Simulation summary

orthorhombic perovskite YLaO3 was studied in BSE on r²SCAN, where its O K-edge XLD equals 0.96 Mb and its Bethe-Salpeter exciton binding energy Eb of the first O 1s absorption peak equals 0.7 eV.
Nb3Se4 (P63/m) was studied in r²SCAN, from the Fermi surface, where its mean intraband plasma frequency equals 1.67 eV.
Experimentally, FeB (Pnma) has a band gap of 0 eV (a metal, no gap). Within DFT-r2SCAN, FeB (I41/amd) is found to have a computed VBM–CBM gap of 0.00 eV.
In experiments on La2O2S (P-3m1), the thermal conductivity is 0.05 W/(cm K) (hexagonal, single crystal). hexagonal La2O2S was studied in Boltzmann equation in r²SCAN, where its fraction of the phonon thermal conductivity carried by interband tunneling at room temperature (r2SCAN BTE) equals 1.21 %, its anisotropy factor κ_lat(max)/κ_lat(min) at room temperature from the BTE with the r2SCAN meta-GGA equals 1.36, its lowest principal lattice thermal conductivity at room temperature from the phonon Boltzmann equation with r2SCAN force constants equals 8.61 W/mK, its average relative linewidth ⟨Γ/ω⟩ at room temperature from the r2SCAN phonon Boltzmann equation equals 1.70 % and its directionally averaged lattice thermal conductivity κL at room temperature from the r2SCAN phonon BTE equals 10.66 W/mK.
Within DFT-r2SCAN, Pb3Ca (Pm-3m) is found to have a ΔHf of -0.41 eV per atom.
Within DFT-r2SCAN, GaMg2CuSe4 (I-42m) is found to have a r2SCAN phonon thermal conductivity in the a direction at room temperature from Boltzmann transport theory of 5.91 W/mK, a r2SCAN lattice thermal conductivity κL in the b direction at room temperature from the phonon Boltzmann equation of 5.91 W/mK, a phonon thermal conductivity along the c axis at room temperature from r2SCAN Boltzmann transport calculations of 5.49 W/mK, a MFP below which phonons contribute 50% of κ_lat at room temperature (r²SCAN, BTE) of 95.0 nm, an average lattice thermal conductivity κL at room temperature without isotope scattering (Boltzmann transport equation, r2SCAN) of 5.88 W/mK and a relative weight of four-phonon processes in the scattering of heat-conducting phonons at room temperature (r2SCAN Boltzmann transport) of 17.0 %.
Within r²SCAN0, Sr4CaO5 (I4/m) is found to have an optical permittivity ε_opt of 3.23, a lowest optical phonon frequency at Γ of 135 cm-1 and a top of the phonon spectrum at Γ with the LO–TO correction applied of 512 cm-1.
CuAu-ordered In0.5Al0.5As (P-4m2) was studied in DFT-HSE06, where its computed minimum direct band gap equals 1.53 eV.
Within DFT-r2SCAN, TaTi2C3 (P-3m1) is found to have an intermediate principal plasma energy normalized to the largest of 0.95, a solar absorptance of a flat surface of 50 %, a light transmittance τv of a layer of thickness 10 nm under daylight illumination of 35 %, a −ε′/ε″ (633 nm) of 0.00, a R(633 nm) of 35 % and a reflectance difference between polarizations at 633 nm of 2 points.
When InCuS2 (chalcopyrite, I-42d) is measured, the density is 4.75 g/cm³. CuAu-type InCuS2 was studied in DFT-r2SCAN, where its ρ_calc equals 4.74 g/cm^3, its energy relative to competing phases equals -42 meV atom⁻¹ and its E_coh equals 3.69 eV per atom.
A (010) slab of GaCdON (Pca21) was studied in DFT-r2SCAN, where its ionization potential (IP) equals 5.02 eV.
Within r²SCAN+rVV10, Fe4HoB (P6/mmm) is found to have a ΔHf of -0.19 eV per atom.
YCu2Ge2 (I4/mmm) was studied in r²SCAN+rVV10, where its modulus of rigidity (G) equals 63 GPa and its Young modulus equals 160 GPa.
CrBaTeO6 (C2) was studied in DFT-r2SCAN, where its ρ_calc equals 5.16 g/cm^3, its energy relative to competing phases equals 30 meV atom⁻¹ and its E_coh equals 4.81 eV per atom.
SnTl2TeSe4 (I4/mcm) was studied in r²SCAN+rVV10 with independent particles and HSE06's gap, at long wavelengths, where its static birefringence Δn (IPA) equals 0.540 and its independent-particle refractive index in the long-wavelength limit equals 3.51.
Within r²SCAN+U, Co3Ca2O8 (P-1) is found to have a ρ_calc of 4.43 g/cm^3 and an energy relative to competing phases of 40 meV atom⁻¹.